When Th2CuC2 (space group I4/mmm) is calculated with r²SCAN, the CIELAB lightness is 69, the colour parameter a* is 3, the CIELAB b* (+ yellow, − blue) is 1 and the metric chroma C*_ab is 3.